We ran DFT-r2SCAN on the Ga vacancy at the Ga-core 90° Shockley partial in GaAs in F4̄3m (Burgers vector 1/6⟨112⟩, line along ⟨110⟩, glide plane (111), core structure: glide set, with the double-period reconstruction, one defect per 16.0 Å of line) (remark: this method missed its lab check in Si) and found that its segregation energy to the dislocation for charge state 0, sign chosen so that positive means attraction is 2.03 eV.
We ran RPBE on rescaled r²SCAN geometries on a neutral phosphorus-site vacancy (V_P) in MoP in P6̄m2 (removed P referred to the pure element) (remark: not checked against measurements) and found that its E_form is 2.8 eV.
We ran DFT-r2SCAN on the 11 O atoms (those within 4 Å of the defect) at interstitial H (charge -1; as H on metal; nearest metals Zn at 1.7 Å, Ga at 1.7 Å, Zn at 2.7 Å, Ga at 3.2 Å and Ga at 3.2 Å) in amorphous InGaZnO4 (remark: not checked against measurements; a learned potential made the glass; usually not the lowest form at this charge; without the cell's charged background, about 0.2 eV higher per unit of positive charge) and found that its mean O 1s ΔBE (initial state, same atoms, defective minus defect-free) is -0.23 eV.
When ZrGeSb in P4/nmm is calculated with DFT-r2SCAN, the lattice parameter along the a axis is 3.823 Å and the c lattice constant is 8.701 Å.